DFT results

[r2SCAN] Nb3Ag2AsS6 (space group Amm2): band centre from the Fermi level (filled shells, As 4p) = -2.12 eV, electrons per atom (filled shells, S 3p) = 4.4, band centre from the Fermi level (filled shells, S 3p) = -3.73 eV